Calculated properties

* cubic perovskite NbBaO3, Hf dopant on a Nb site (Hf(Nb)), site fraction 1/8: optB88-vdW density of states within about 0.4 eV of the Fermi level 0.276 states/eV per atom
* monoclinic RhCu2Se4 (No. 10), neutral interstitial N atom (N(i)), supercell size: 28 atoms: HSE06 density of states within about 0.4 eV of the Fermi level 0.281 states/eV per atom
* trigonal Nb2TiZrN4 (No. 156): WC density of states within about 0.4 eV of the Fermi level 0.337 states/eV per atom
* orthorhombic NiMnGe (No. 62): PBEsol density of states within about 0.4 eV of the Fermi level 0.520 states/eV per atom, spin polarisation near the Fermi level -39.93 %, largest spin moment on one atom 2.875 μB
* tetragonal Ga3CuPd4Ce2 (No. 115): MS0 (remark: doubtful: the cells may be in different spin or electronic states, so their differences needn't come from the stated change) density of states within about 0.4 eV of the Fermi level 0.990 states/eV per atom, spin polarisation near the Fermi level 48.37 %, largest spin moment on one atom 0.825 μB
* H-phase AlTi2C: LDA density of states within about 0.4 eV of the Fermi level 0.412 states/eV per atom
* Y3C (Immm), Ca substituting for Y (site 1 of 2), 1 in 27: HSE06 density of states within about 0.4 eV of the Fermi level 0.773 states/eV per atom
* trigonal Sn3Ta2S2Se8 (No. 156): HSE06+D3(BJ) density of states within about 0.4 eV of the Fermi level 0.236 states/eV per atom
* tetragonal InB3P4 (No. 115), Se dopant on a P site (Se(P)) (next to 4 B), 12.5% Se-doped: PBEsol density of states within about 0.4 eV of the Fermi level 0.207 states/eV per atom
* orthorhombic Ir5Ta3 (No. 65), neutral Ta vacancy (V(Ta)) (next to 8 Ir and 4 Ta), supercell size: 32 atoms: PBEsol density of states within about 0.4 eV of the Fermi level 0.672 states/eV per atom
* spinel Fe2MnO4 (No. 227), Pt dopant on a Fe site (Pt(Fe)), site fraction 1/8: PBEsol density of states within about 0.4 eV of the Fermi level 0.679 states/eV per atom, spin polarisation near the Fermi level -44.00 %, net spin moment of the cell 33.24 μB, largest spin moment on one atom 3.786 μB
* cubic OsLiBa2O6 (No. 225), neutral Li-on-Os antisite defect (Li(Os)), supercell size: 40 atoms: PBEsol density of states within about 0.4 eV of the Fermi level 0.451 states/eV per atom
* tetragonal V2Ti3CN4 (No. 107): optB88-vdW density of states within about 0.4 eV of the Fermi level 0.523 states/eV per atom
* orthorhombic MoWTi2S8 (No. 44): GFN1-xTB (tight binding) (remark: doubtful: the average over energy may be far from the value at the Fermi level itself, and can even change the other way) density of states within about 0.4 eV of the Fermi level 0.467 states/eV per atom
* TaRu5Al4 (P4/mmm), neutral Al-on-Ta antisite, 40-atom cell: HSE06 density of states within about 0.4 eV of the Fermi level 0.458 states/eV per atom
* beta-ZrSi (Cmcm), Cd substituting for Zr, 25% Cd: r2SCAN+SOC density of states within about 0.4 eV of the Fermi level 0.425 states/eV per atom
* trigonal PbFe2Sr2BaO9 (No. 164): TM density of states within about 0.4 eV of the Fermi level 0.215 states/eV per atom, spin polarisation near the Fermi level -14.15 %, largest spin moment on one atom 3.231 μB
* trigonal Al5Ag (No. 156): rev-vdW-DF2 density of states within about 0.4 eV of the Fermi level 0.370 states/eV per atom
* ScHfRuCo (F-43m): r2SCAN+rVV10 (remark: doubtful: the cells may be in different spin or electronic states, so their differences needn't come from the stated change) density of states within about 0.4 eV of the Fermi level 0.408 states/eV per atom
* rhombohedral GaIr3La2 (No. 166), Pd dopant on an Ir site (Pd(Ir)), site fraction 1/12: r2SCAN density of states within about 0.4 eV of the Fermi level 0.509 states/eV per atom
* CdHfBi (Fmmm): WC density of states within about 0.4 eV of the Fermi level 0.501 states/eV per atom
* hexagonal SnFe3Hf2 (No. 194), neutral Sn-on-Hf antisite defect (Sn(Hf)), supercell size: 36 atoms: PBEsol density of states within about 0.4 eV of the Fermi level 0.687 states/eV per atom, spin polarisation near the Fermi level -13.11 %, net spin moment of the cell 24.98 μB, largest spin moment on one atom 1.669 μB
* cubic SnNiMn (No. 216), Fe dopant on a Ni site (Fe(Ni)), site fraction 1/8: r2SCAN density of states within about 0.4 eV of the Fermi level 0.576 states/eV per atom, spin polarisation near the Fermi level -10.18 %, net spin moment of the cell 30.82 μB, largest spin moment on one atom 3.792 μB
* hexagonal Ti4C3S (No. 194): LDA density of states within about 0.4 eV of the Fermi level 0.271 states/eV per atom
* L10 PtCo (No. 123), Ir dopant on a Pt site (Ir(Pt)), 6.25% Ir-doped: HSE06 density of states within about 0.4 eV of the Fermi level 0.305 states/eV per atom, spin polarisation near the Fermi level -33.72 %, net spin moment of the cell 43.66 μB, largest spin moment on one atom 2.547 μB
* orthorhombic GaCaSrSi (No. 38): OFR2 density of states within about 0.4 eV of the Fermi level 0.391 states/eV per atom
* tetragonal MnMgP (No. 129), Ag dopant on a Mg site (Ag(Mg)), site fraction 1/8: HSE06 density of states within about 0.4 eV of the Fermi level 0.167 states/eV per atom, spin polarisation near the Fermi level -86.73 %, net spin moment of the cell 33 μB, largest spin moment on one atom 4.129 μB
* trigonal MoHfAs (No. 157): PBEsol density of states within about 0.4 eV of the Fermi level 0.425 states/eV per atom
* orthorhombic Ga2Co3Mn (No. 65): HSE06 (remark: doubtful: the cells may be in different spin or electronic states, so their differences needn't come from the stated change) density of states within about 0.4 eV of the Fermi level 0.231 states/eV per atom, spin polarisation near the Fermi level 3.90 %
* MgYIn (P-62m), Zn substituting for Mg, 16.7% Zn: r2SCAN density of states within about 0.4 eV of the Fermi level 0.259 states/eV per atom
* trigonal Cu8Mg3Sr (No. 156), Ni dopant on a Cu site (Ni(Cu)) (next to 6 Cu, 3 Mg and 3 Sr), site fraction 1/24: PBEsol density of states within about 0.4 eV of the Fermi level 0.370 states/eV per atom
* CuZn (R-3m), Na substituting for Zn, under +1.5% of biaxial strain in the (111) plane, 1 in 16: PBEsol density of states within about 0.4 eV of the Fermi level 0.250 states/eV per atom